{"compound": "TaWO5", "space_group": "P21/m", "method": "r2SCAN+U", "average volume per atom [Å3/atom]": 13.7}
{"compound": "In2SbSe5", "space_group": "P3m1", "method": "r2SCAN+rVV10", "average volume per atom [Å3/atom]": 27.0}
{"compound": "Pd3B7O13Br", "space_group": "R3", "method": "r2SCAN meta-GGA", "average volume per atom [Å3/atom]": 9.6}
{"compound": "CuCoScF7", "space_group": "Cmc21", "method": "r2SCAN+U", "average volume per atom [Å3/atom]": 14.2}